{"formula": "orthorhombic CdSmCsTe3", "sg": "No. 63", "case": "temp. 300 K", "xc": "r2SCAN+rVV10", "50% thermal conductivity accumulation frequency at 100 nm grain size [cm^-1]": 33, "90% thermal conductivity accumulation frequency at 100 nm grain size [cm^-1]": 87}
{"formula": "orthorhombic MgBa2As2", "sg": "No. 36", "xc": "r2SCAN+rVV10 and r2SCAN", "mean LO phonon frequency ωLO [meV]": 23}
{"formula": "monoclinic Mo2TiBa3O9", "sg": "No. 5", "xc": "r2SCAN+U and PBEsol+U", "remark": "signs depend on the cell's orientation", "d34 coefficient [pC/N]": -5.4, "d36 coefficient [pC/N]": 4.2}
{"formula": "tetragonal BiLaO2Te", "sg": "No. 107", "xc": "HSE06 + spin-orbit coupling", "Seebeck coefficient at zero doping and T = 600 K [μV K⁻¹]": -275, "Seebeck coefficient at zero doping and T = 900 K [μV K⁻¹]": -106}
{"formula": "rhombohedral InAuS2", "sg": "No. 166", "xc": "r2SCAN", "vibrational Helmholtz free energy at 50 K [meV per atom]": 33, "vibrational Helmholtz free energy at 100 K [meV per atom]": 27, "vibrational Helmholtz free energy at 200 K [meV per atom]": 5, "vibrational Helmholtz free energy at 298 K [meV per atom]": -27, "vibrational Helmholtz free energy at 600 K [meV per atom]": -169, "vibrational Helmholtz free energy at 1000 K [meV per atom]": -416}
{"formula": "monoclinic SI2O6", "sg": "No. 15", "xc": "r2SCAN+rVV10", "E_form [eV per atom]": -0.72}
{"formula": "hexagonal MoSeS", "sg": "No. 187", "xc": "r2SCAN + spin-orbit coupling", "remark": "The undoped crystal's own electrons and holes change the coefficient by 10 μV/K or more up to 10¹⁸ per cm³ at 600 K and up to 10¹⁹ at 900 K, and the second set's often at heavier doping and lower temperature too. Those values hang on the gap, and on giving electrons and holes the same relaxation time. r2SCAN usually makes a gap too narrow. HSE06 gives these bands a gap of 0.97 eV", "thermopower S (undoped, a direction, 600 K) [μV K⁻¹]": -185, "thermopower S (undoped, a direction, 900 K) [μV K⁻¹]": -118, "Seebeck coefficient Sc of the undoped material at 600 K [μV K⁻¹]": 702, "Seebeck coefficient Sc of the undoped material at 900 K [μV K⁻¹]": 486}
{"formula": "Sr6YRh(BO3)6", "sg": "R-3", "case": "electrons", "xc": "r2SCAN + spin-orbit coupling", "remark": "The electrons are so heavy that they may hop rather than move in bands, which the calculation assumes", "highest power factor normalised by the relaxation time at room temperature [×10¹⁰ W/(m K² s)]": 6.5, "highest power factor normalised by the relaxation time at 600 K [×10¹⁰ W/(m K² s)]": 5.0, "highest power factor normalised by the relaxation time at 900 K [×10¹⁰ W/(m K² s)]": 3.7}
{"formula": "tetragonal InAuSe2", "sg": "No. 121", "xc": "r2SCAN+rVV10", "root mean square atomic displacement (Au, ∥ c, 298 K) [angstrom]": 0.150, "square root of the mean-square displacement (MSD) of Au along an axis normal to c at 298 K [angstrom]": 0.152, "root mean square atomic displacement (In, ∥ c, 298 K) [angstrom]": 0.184, "square root of the mean-square displacement (MSD) of In along an axis normal to c at 298 K [angstrom]": 0.142, "root mean square atomic displacement (Se, ∥ c, 298 K) [angstrom]": 0.166, "square root of the mean-square displacement (MSD) of Se along an axis normal to c at 298 K [angstrom]": 0.141}
{"formula": "ScFe2Si2", "sg": "Pbcm", "case": "at 600 K", "xc": "r2SCAN", "frequency ω at which the normalized cumulative κL reaches 50% [cm^-1]": 112, "frequency ω at which the normalized cumulative κL reaches 90% [cm^-1]": 240}
{"formula": "MgAl2Te4", "sg": "I-4", "case": "electrons", "xc": "r2SCAN + spin-orbit coupling", "highest power factor normalised by the relaxation time at room temperature [×10¹⁰ W/(m K² s)]": 13, "highest power factor normalised by the relaxation time at 600 K [×10¹⁰ W/(m K² s)]": 45, "highest power factor normalised by the relaxation time at 900 K [×10¹⁰ W/(m K² s)]": 81}
{"formula": "tetragonal Rh4Sc5Si10", "sg": "No. 127", "expt.": "superconducting temperature 8.54 K", "xc": "PBEsol", "λe-ph": 0.79, "percentage of the electron-phonon coupling constant λ from the three lowest branches [%]": 23, "superconducting critical temperature Tc [K]": 5.7, "superconducting critical temperature Tc (anisotropic calculation) [K]": 6.7, "Tc^McMillan [K]": 6.2, "Allen–Dynes Tc [K]": 6.5}